Within DFT-r2SCAN, decohesion between adjacent (10-11) planes in hexagonal Ti (No. 194) (split where the atomic layer spacing is 1.86 Å) (remark: in r2SCAN the structure is unstable, or nearly so, even before it's strained) is found to have a density of broken bonds of 45.1 per nm² and a longitudinal elastic stiffness along the plane's normal of 187 GPa.